Calculated properties

| crystal | system | method | remark | result |
|---|---|---|---|---|
| a-InGaZnO$_{4}$ (low density, 5.53 g/cc) | Ga atom (bonded to 4 O; 3.29 Å from the defect) at interstitial H (charge -1; as H on metal; nearest metals Zn at 1.7 Å, Zn at 1.7 Å, Ga at 3.3 Å, Zn at 3.5 Å and In at 3.7 Å) | LAK on r2SCAN geometries | such values missed their lab check; a learned potential made the glass; usually not the lowest form at this charge | quadrupole coupling C_Q of ⁷¹Ga 17.8 MHz |
| amorphous In-Ga oxide (In:Ga = 1:1) | Ga atom (with a share of the trapped electrons; neighbours O at 1.87, 1.87 and 1.96 Å; nearest metal Ga at 2.50 Å; 1.51 Å from the defect) at an O vacancy (charge 0; the missing O was bonded to 3 Ga; nearest metals Ga at 1.5 Å, Ga at 1.7 Å, Ga at 2.5 Å, In at 3.0 Å and Ga at 3.3 Å) | LAK on r2SCAN geometries | such values missed their lab check; a learned potential made the glass; the sign means little, as η is near 1 | quadrupole coupling C_Q of ⁷¹Ga -20.7 MHz; field-gradient asymmetry η 0.83 |
| non-crystalline Ga-Zn oxide of metal composition Ga:Zn = 5:1 | Ga atom (bonded to 4 O; 2.32 Å from the defect) at an O vacancy holding one H (charge +1; as H on metal; the missing O was bonded to 3 Ga; nearest metals Ga at 2.0 Å, Ga at 2.4 Å, Ga at 2.5 Å, Ga at 3.1 Å and Zn at 3.5 Å) | r2SCAN | such values missed their lab check; a learned potential made the glass | quadrupole coupling C_Q of ⁷¹Ga -30.7 MHz; field-gradient asymmetry η 0.78 |
| amorphous InGaZnO_x (In/Ga/Zn molar ratio 1/2/1) | Ga atom (bonded to 5 O at 1.85 to 2.09 Å), quenched sample no. 3, free of defects | HSE06 on r2SCAN geometries | such values missed their lab check; a learned potential made the glass | quadrupole coupling C_Q of ⁷¹Ga 16.8 MHz |
| amorphous In-Ga-Zn oxide (In:Ga:Zn = 1:3:6) | Ga atom (neighbours O at 1.89, 1.90, 1.94 and 2.08 Å; H at 1.64 Å; nearest metal Zn at 2.76 Å; 1.64 Å from the defect) at interstitial H (charge -1; as H on metal; nearest metals Ga at 1.6 Å, Zn at 1.9 Å, Ga at 2.5 Å, Zn at 3.2 Å and Zn at 3.5 Å) | HSE06 on r2SCAN geometries | such values missed their lab check; a learned potential made the glass; usually not the lowest form at this charge | quadrupole coupling C_Q of ⁷¹Ga 24.3 MHz; field-gradient asymmetry η 0.63 |
| amorphous InGaZnO_x (In/Ga/Zn molar ratio 4/1/1) | Ga atom (bonded to 5 O at 1.86 to 2.20 Å), quenched sample no. 1, free of defects | LAK on r2SCAN geometries | such values missed their lab check; a learned potential made the glass | quadrupole coupling C_Q of ⁷¹Ga 23.2 MHz |
| amorphous InGaZnO_x (In/Ga/Zn molar ratio 5/1/3) | Ga atom (bonded to 4 O; 2.22 Å from the defect) at interstitial H (charge -1; as H on metal; nearest metals In at 1.9 Å, In at 2.1 Å, Ga at 2.2 Å, Zn at 3.0 Å and Zn at 3.1 Å) | HSE06 on r2SCAN geometries | such values missed their lab check; a learned potential made the glass; usually not the lowest form at this charge | quadrupole coupling C_Q of ⁷¹Ga -13.9 MHz |
| Ga$_{2}$O$_{3}$ with an amorphous structure | Ga atom (bonded to 5 O; 3.38 Å from the defect) at an O vacancy holding two H (charge +2; as one H on metal and a hydroxyl; the missing O was bonded to 3 Ga; nearest metals Ga at 1.8 Å, Ga at 1.9 Å, Ga at 2.2 Å, Ga at 2.8 Å and Ga at 2.9 Å) | HSE06 on r2SCAN geometries | such values missed their lab check; a learned potential made the glass | quadrupole coupling C_Q of ⁷¹Ga -17.5 MHz |
| non-crystalline Ga-Zn oxide of metal composition Ga:Zn = 1:2 | Ga atom (with a share of the trapped electrons; neighbours O at 1.81, 1.93 and 1.93 Å; nearest metal Ga at 2.52 Å; 1.5 Å from the defect) at an O vacancy (charge 0; the missing O was bonded to 2 Ga and 1 Zn; nearest metals Ga at 1.5 Å, Ga at 1.6 Å, Zn at 2.0 Å, Zn at 2.7 Å and Zn at 3.6 Å) | HSE06 on r2SCAN geometries | such values missed their lab check; a learned potential made the glass | quadrupole coupling C_Q of ⁷¹Ga 25.0 MHz; field-gradient asymmetry η 0.82 |
| amorphous InGaZnO_x (In/Ga/Zn molar ratio 3/1/1) | Ga atom (bonded to 5 O; 3.74 Å from the defect) at interstitial H (charge -1; as H on metal; nearest metals In at 1.9 Å, In at 1.9 Å, Ga at 2.7 Å, Zn at 3.0 Å and Zn at 3.0 Å) | LAK on r2SCAN geometries | such values missed their lab check; a learned potential made the glass; usually not the lowest form at this charge; includes a lasting rearrangement of the glass | quadrupole coupling C_Q of ⁷¹Ga 15.5 MHz |
| amorphous InGaZnO_x (In/Ga/Zn molar ratio 1/1/2) | Ga atom (bonded to 4 O; 4.00 Å from the defect) at an O vacancy holding one H (charge +1; as H on metal; the missing O was bonded to 1 In and 2 Zn; nearest metals Zn at 1.8 Å, Zn at 1.9 Å, In at 2.8 Å, Zn at 2.8 Å and Zn at 3.3 Å) | LAK on r2SCAN geometries | such values missed their lab check; a learned potential made the glass; the sign means little, as η is near 1 | quadrupole coupling C_Q of ⁷¹Ga 17.3 MHz |
| amorphous InGaZnO_x (In/Ga/Zn molar ratio 1/3/2) | Ga atom (bonded to 4 O; 2.22 Å from the defect) at interstitial H (charge -1; as H on metal; nearest metals Zn at 1.6 Å, Ga at 2.2 Å, Zn at 2.7 Å, Ga at 2.9 Å and In at 3.0 Å) | r2SCAN | such values missed their lab check; a learned potential made the glass; usually not the lowest form at this charge | quadrupole coupling C_Q of ⁷¹Ga -15.2 MHz; field-gradient asymmetry η 0.81 |
| amorphous InGaZnO_x (In/Ga/Zn molar ratio 5/1/6) | Ga atom (bonded to 4 O; 3.98 Å from the defect) at interstitial H (charge -1; as a hydroxyl; nearest metals Zn at 2.4 Å, In at 2.6 Å, In at 2.8 Å, In at 2.9 Å and In at 3.1 Å) | r2SCAN | such values missed their lab check; a learned potential made the glass; metals trap two of the electrons, and in HSE06 such forms are almost never as stable as charge +1; includes a lasting rearrangement of the glass | quadrupole coupling C_Q of ⁷¹Ga -14.1 MHz; field-gradient asymmetry η 0.58 |
| amorphous InGaZnO_x (In/Ga/Zn molar ratio 3/2/1) | Ga atom (bonded to 4 O; 3.22 Å from the defect) at interstitial H (charge -1; as H on metal; nearest metals In at 1.7 Å, Zn at 2.8 Å, In at 3.1 Å, Ga at 3.2 Å and Ga at 3.2 Å) | LAK on r2SCAN geometries | such values missed their lab check; a learned potential made the glass; usually not the lowest form at this charge | quadrupole coupling C_Q of ⁷¹Ga -19.2 MHz |